compound; symmetry; system; functional; remark; result
corundum (Al2O3); -; O-site C paired with Al-site Ga, charge +1, spin 1/2, about C1 symmetry, nucleus: Ga with 5 O at 1.89 to 2.11 Å and 1 C at 2.01 Å, part of the defect, 2.01 Å from the atom with the most spin; PBEsol on HSE06 geometries; "this charge is never the stable one; the isotropic part lacks core polarization"; "isotropic ⁶⁹Ga hyperfine coupling a 154 MHz; axial ⁶⁹Ga hyperfine coupling b (A∥ = a + 2b) 16.0 MHz"
the reaction Ni(CH2CHCH2)2* → Ni(CH2CHCH2)(CH2CCH2)* + H* on Ni-terminated δ-Ni2Si(100) (axes b < a < c) precovered with 22.9 Ni per nm²; -; 1.05 nm² cell; r2SCAN+rVV10//rev-vdW-DF2; "the same calculation in rev-vdW-DF2 missed its lab check on clean surfaces' barriers; may include the slab's own magnetism; the program warned about an electronic state; the clean surface was searched harder than the layer; only an estimate, as no saddle converged; it binds differently on the clean surface"; energy of the transition state less that on the clean surface, both relative to the gas -0.47 eV
O vacancy next to 2 substitutional N on 2 neighboring O sites, near the interface of amorphous Al2O3 on amorphous InGaZnO4; -; 5.1 Å from interface 1 on the amorphous Al2O3 side; TASK; "one site in one model; the glass itself may hold the carrier; the defect moves or rebonds away from this site; includes a wider rearrangement of the stack; an unsure charge correction; the same calculation in HSE06 missed its lab check"; transition level above valence band of amorphous InGaZnO4 (+5/+3) 0.39 eV
bond-breaking step NH3* → NH2* + hydrogen adatom on molybdenum (321) with a preadsorbed (CH3)3CN density of 3.0 nm⁻²; -; surface cell area 1.67 nm²; harmonic transition-state theory on RPBE//rev-vdW-DF2; "the layer rearranges into a lower form than its reference; the layer has a lower arrangement that the search missed; counts from the reactant's rearranged layer; the top may be too high, as its layer is in a higher form than the reactant's; the search may have missed a lower arrangement of the layer"; "log10 of the forward rate constant in s⁻¹ (200 °C) 1.8; log10 of the forward rate constant in s⁻¹ (300 °C) 3.7; log10 of the forward rate constant in s⁻¹ (400 °C) 5.1"
single Au adatom on monolayer MoTe2; -; -; HSE06+D3(BJ)//r2SCAN+rVV10; the same calculation in r2SCAN+rVV10 missed its lab check on metal adatoms; adsorption energy from the free atom (negative if bound) -1.381 eV
distorted form of the adsorbate-free c-TaN(100) surface; -; "C atom (bonded to H and 2 C, and to Ta of the surface; one of 2 alike) of intact adsorbed thiophene, areal coverage of 0.65 per square nanometer"; r2SCAN on r2SCAN+rVV10 geometries; "the thin slab distorts; the surface is metastable, as it has a lower form"; "Bader charge of C (ground state) -0.14 e; Bader charge of C (with the core hole, counting its charge) -1.29 e; adsorbate's gain of Bader electrons with the core hole (which overstates the charge transfer) 0.76"
BaTiO3-based perovskite alloy with 1 Na on the Ba sublattice and 1 F on the O sublattice per 8 formula units; -; stress-free P1 cell, most stable ordering found, pseudocubic frame with a ≤ b ≤ c; PBEsol on r2SCAN+rVV10 geometries; "not checked against measurements; functionals give different space groups"; "mean Born effective charge of Ti along a 6.84 e; mean Born effective charge of Ti along b 6.18 e; mean Born effective charge of Ti along c 5.56 e; mean Born effective charge of O along a -3.20 e; mean Born effective charge of O along b -2.98 e; mean Born effective charge of O along c -2.76 e"
β-Si3N4; -; Si-site C paired with Si-site C, spin state with total moment 1 μB for defect charge -1 and 0 μB for defect charge -2, metastable form of the defect at charge -2; HSE06; "one charge is never the lowest (negative U); such barriers missed their lab check, and real ones can be far lower"; "classical capture barrier from the configuration-coordinate curves (electron capture at charge -1) 0.13 eV; Marcus capture barrier (electron capture at charge -1) 0.03 eV"
rutile GeO2; P42/mnm; Al on Ge's site next to N on O's site, charge +4, C1 symmetry, atom: the defect's N, with 2 O as neighbours; r²SCAN; "the defect has a further local mode, which wasn't calculated; further local modes may be missing"; "single-atom (Einstein) wavenumber (stiffest axis, with all other atoms held) 972 cm-1; single-atom (Einstein) wavenumber (middle axis, with all other atoms held) 951 cm-1; single-atom (Einstein) wavenumber (softest axis, with all other atoms held) 432 cm-1"
wurtzite GaN; No. 186; Ga-site In paired with Ga-site Zn, charge 0, spin 1/2, about Cs symmetry, nucleus: Zn with 4 N at 1.98 to 2.13 Å, part of the defect, 2.13 Å from the atom with the most spin; r2SCAN on HSE06 geometries; the isotropic part lacks core polarization; "isotropic ⁶⁷Zn hyperfine coupling a -31.7 MHz; axial ⁶⁷Zn hyperfine coupling b (A∥ = a + 2b) 5.70 MHz"
V_O near the interface of orthorhombic HfO2 with its (100) face on amorphous Al2O3; -; 5.1 Å from interface 2 in a-Al2O3, coordinated by 3 Al; r²SCAN; "one site in one model; a metastable level in HSE06; a lower structure may be missing; the same calculation in HSE06 missed its lab check"; transition level above valence band of orthorhombic HfO2 (+2/+1) 2.45 eV
amorphous form of Ga2O3; -; "O atom (bonded to 3 Ga; 2.70 Å from the defect) (the higher in shift of 2 such) at interstitial H (charge -1; as H on metal; nearest metals Ga at 1.6 Å, Ga at 2.0 Å, Ga at 2.7 Å, Ga at 2.9 Å and Ga at 2.9 Å)"; r²SCAN; "not checked against measurements; a learned potential made the glass; usually not the lowest form at this charge; without the cell's charged background, about 0.2 eV higher per unit of positive charge; with the core hole its sign may differ"; "initial-state O 1s binding-energy shift (relative to its element's mean in the defect-free film) -0.06 eV; initial-state O 1s binding-energy shift (relative to the same atom without the defect) -0.19 eV"
gallium zinc oxide (amorphous, 2 Ga per 1 Zn); -; "Ga atom (bonded to 4 O; 3.91 Å from the defect) at an O vacancy (charge 0; the missing O was bonded to 2 Ga and 1 Zn; nearest metals Ga at 1.7 Å, Zn at 1.7 Å, Ga at 2.4 Å, Ga at 3.2 Å and Ga at 3.5 Å)"; r²SCAN; "such values missed their lab check; a learned potential made the glass"; "quadrupole coupling C_Q of ⁷¹Ga 24.1 MHz; field-gradient asymmetry η 0.49"
indium gallium oxide (amorphous, 1 In per 2 Ga); -; "Ga atom (neighbours O at 1.84, 1.86, 2.08 and 2.18 Å; H at 1.54 Å; nearest metal Ga at 3.08 Å; 1.54 Å from the defect) at an O vacancy with two H 3.5 and 4.1 Å away (charge 0; as two H on metals; the missing O was bonded to 1 In and 2 Ga; the metals nearest to the vacant site are Ga at 2.0 Å, In at 2.0 Å, Ga at 2.3 Å, In at 3.0 Å and In at 3.5 Å)"; r2SCAN ΔSCF; "not checked against measurements; a learned potential made the glass"; core-level Ga 2p binding-energy shift (relative to its element's mean in the defect-free film) -0.16 eV
a shorted capacitor of wurtzite Al0.86Sc0.14N (0001) between N-ended MoN(0001) electrodes; -; 8 cation planes thick, ordered alloy with zigzag chains of the rarer cation, NiAs-type MoN strained to fit the film, abrupt single-domain model; LDA on r2SCAN+rVV10 geometries; "the same calculation in r2SCAN+rVV10 missed its lab check; an electrode reconstructed; sensitive to spin; includes any change in the interface's bonding"; change in the electron barrier on polarization switching (pointing away from the electrode minus toward it) -0.66 eV
unmodified aluminum (111); -; ordered monolayer of the phosphonic acid C10H6F17O3P (R-PO(OH)2 → RPO3H* + ½ H2, R = 1H,1H,2H,2H-perfluorodecyl), 2.9 molecules/nm², 1 per cell; rev-vdW-DF2; not checked against measurements; work function of the uncoated surface 4.24 eV
5-coordinated surface site of ScF3 (100); -; reaction Sc* + 3 F* + 3 NH3(g) → Sc vacancy + Sc(NH2)3(g) + 3 HF(g) at a top Sc atom (originally bonded to 5 F), 1.62 nm² surface cell; r2SCAN+rVV10; "this method missed its lab check on which materials etch; includes a rearrangement of the surface; the vacancy's form may be peculiar to r2SCAN+rVV10"; overall reaction energy per atom removed 9.59 eV
diffusion of the pair of substitutional Cl and a vacancy on Si sites along the Σ11 (113)[1-10] symmetric tilt grain boundary in fluorite CoSi2; -; -; r²SCAN; not checked against measurements; segregation energy from the same defect in bulk CoSi2 (negative if bound) -2.31 eV
vapor-phase ligand metathesis of NbH2Cl3 with AlH3 giving NbH3Cl2 and AlH2Cl; -; -; PW6B95-D3(BJ)//ωB97X-D3(BJ); not checked against measurements; reaction enthalpy at 298 K -31.1 kJ/mol
zero-bias MIM junction of FE HfO2(111) (Pca2_1) with Ru(0001) on both sides; -; 6 cation planes thick, hcp Ru strained to fit the film, abrupt single-domain model, polarization counted from cubic fluorite, with 1/2 O removed and 1/2 N added for each outermost cation at its top interface, polarized away from the top interface; TASK on r2SCAN+rVV10 geometries; the same calculation in HSE06 missed its lab check; "electron barrier (interface that the polarization points away from) 2.50 eV; electron barrier (interface that the polarization points toward) 2.85 eV; hole barrier (interface that the polarization points away from) 3.33 eV; hole barrier (interface that the polarization points toward) 2.98 eV"
free-standing (001) slab of antipolar orthorhombic (Pbca) ZrO2 with 6 cation layers; -; hkl for a 10.1 × 5.3 × 5.1 Å cell, bare, 2 × (Zr → La) and 1 V_O per 53 Å² cell, dopants mid-slab; r2SCAN+rVV10; "not checked against measurements; the doped film is only metastable; the k-mesh can miss a band edge"; "ionisation energy (face with the higher vacuum level) 7.03 eV; ionisation energy (face with the lower vacuum level) 6.54 eV; electron affinity (face with the higher vacuum level) 3.39 eV; electron affinity (face with the lower vacuum level) 2.90 eV; calculated band gap (counting any surface states) 3.6 eV"
amorphous mixed oxide of indium, gallium and zinc in the atomic proportions 4:1:1; -; O atom (neighbours Ga at 1.90 Å (which has 5 O), Zn at 2.05 Å (4 O), Zn at 2.06 Å (4 O), In at 2.16 Å (7 O)), defect-free, melt-quenched sample 6; LAK ΔSCF on r2SCAN geometries; "not checked against measurements; a learned potential made the glass"; core-level O 1s binding-energy shift (relative to its element's mean in the defect-free film) -0.06 eV
indium zinc oxide (amorphous, 1 In per 5 Zn); -; "O atom (bonded to 3 Zn; to 1 In and 3 Zn without the defect; 1.69 Å from the defect) at interstitial H (charge -1; as a hydroxyl; nearest metals Zn at 2.5 Å, Zn at 2.6 Å, Zn at 2.6 Å, Zn at 2.7 Å and In at 2.7 Å)"; HSE06 on r2SCAN geometries; "such values missed their lab check; a learned potential made the glass; it may ionize in a larger cell; metals trap two of the electrons, and in HSE06 such forms are almost never as stable as charge +1; includes a lasting rearrangement of the glass"; quadrupole coupling C_Q of ¹⁷O 2.57 MHz
2H-AlN; -; Al-site Ca paired with a N vacancy, charge +1, spin 1/2, about Cs symmetry, nucleus: Ca with 4 N at 2.19 to 2.87 Å, part of the defect, 3.11 Å from the atom with the most spin; DD-PBE0 on HSE06 geometries; the isotropic part lacks core polarization; "isotropic ⁴³Ca hyperfine coupling a -53.4 MHz; axial ⁴³Ca hyperfine coupling b (A∥ = a + 2b) -6.86 MHz"